- BaNi2In (P63/mmc): r2SCAN absolute value of eQV_zz/h at the nickel nucleus 16.1 MHz, maximum nickel nuclear quadrupole resonance (NQR) frequency 8.03 MHz, V<sub>zz</sub> at the In nucleus 23.9 ×10²¹ V/m², EFG asymmetry (In) 0.00, absolute value of eQV_zz/h at the indium nucleus 446 MHz, maximum indium nuclear quadrupole resonance (NQR) frequency 74.4 MHz
- NbCoGe (Pnma): r2SCAN absolute value of eQV_zz/h at the cobalt nucleus 17.9 MHz, maximum cobalt nuclear quadrupole resonance (NQR) frequency 3.73 MHz, V<sub>zz</sub> at the Ge nucleus 2.91 ×10²¹ V/m², EFG asymmetry (Ge) 0.65, absolute value of eQV_zz/h at the germanium nucleus 13.8 MHz, maximum germanium nuclear quadrupole resonance (NQR) frequency 2.22 MHz